Simulation summary

Task: estimate the r2SCAN result for a pair of substitutional chlorine (replacing molybdenum) and interstitial nitrogen atoms in Mo (molybdenum) (space group #229) (108-atom host supercell).
Answer: Cl–N interatomic distance (most energetically favourable geometry identified) 2.41 Å